First-principles data

| formula | space group | system | functional | remark | result | measured |
|---|---|---|---|---|---|---|
| Sr2Au4Ga3Al | P-4m2, No. 115 | Ga_i (q = 0), 30-atom supercell | DFT-PBEsol | - | density of states within about 0.4 eV of the Fermi energy 0.401 states/eV per atom | - |
| ZrRhCuSi2 | I-4m2, No. 119 | - | AM05 | - | density of states within about 0.4 eV of the Fermi energy 0.489 states/eV per atom | - |
| TiW2NbO8 | Imm2, No. 44 | - | DFT-PBEsol | - | density of states within about 0.4 eV of the Fermi energy 0.450 states/eV per atom; polycrystalline shear modulus in the Voigt-Reuss-Hill approximation 107.8 GPa; E_VRH 284.4 GPa; ν (Hill average) 0.319; longitudinal sound speed in the polycrystalline material 7.148 km s⁻¹; vt (polycrystal) 3.684 km s⁻¹ | - |
| Nb5Te4 | I4/m, No. 87 | Sn_Nb (12-fold site), sublattice concentration 1/15 | WC | - | density of states within about 0.4 eV of the Fermi energy 0.608 states/eV per atom | - |
| SnSi5 | P3m1, No. 156 | V_Sn (q = 0) (site 2 of 2), 36-atom supercell | DFT (LDA) | doubtful: a label or description may not fit the structure that was computed | density of states within about 0.4 eV of the Fermi energy 0.167 states/eV per atom | - |
| SrRuSn3 | I4mm | Pb substituting for Sn (6-fold site), 1 in 15 | r2SCAN+rVV10+SOC | doubtful: the cells may differ in a second way, such as a distortion that only some of them made, so their differences needn't come from the stated change | density of states within about 0.4 eV of the Fermi energy 0.566 states/eV per atom | - |
| Ti2NbAl9 | Immm | - | DFT-PBEsol | - | density of states within about 0.4 eV of the Fermi energy 0.370 states/eV per atom; polycrystalline shear modulus in the Voigt-Reuss-Hill approximation 97.94 GPa; E_VRH 230.4 GPa; ν (Hill average) 0.176; longitudinal sound speed in the polycrystalline material 8.070 km s⁻¹; vt (polycrystal) 5.059 km s⁻¹ | - |
| Ca2LaCu4Si4 | C2/m, No. 12 | - | hybrid DFT (HSE06) | - | density of states within about 0.4 eV of the Fermi energy 0.352 states/eV per atom | - |
| Mg3Y3RhPd2 | P31m | neutral Mg interstitial, 27-atom cell | DFT-PBEsol | - | density of states within about 0.4 eV of the Fermi energy 0.685 states/eV per atom | - |
| cubic perovskite SrFeO3 | Pm-3m | - | DFT-PBEsol | - | density of states within about 0.4 eV of the Fermi energy 0.238 states/eV per atom; spin polarisation in the vicinity of the Fermi level -33.64 %; largest single-site spin moment (m_max) 2.713 μ_B | ordered moment = 2.7 μB (cubic perovskite, for Fe, spiral order, near-stoichiometric oxygen) |
| Sc3P2 | Pnma | As substituting for P (8-fold site), 6.25% As | hybrid DFT (HSE06) | - | density of states within about 0.4 eV of the Fermi energy 0.465 states/eV per atom | - |
| Ti3C2Si | P6_3/mmc, No. 194 | - | DFT (LDA) | - | density of states within about 0.4 eV of the Fermi energy 0.306 states/eV per atom | - |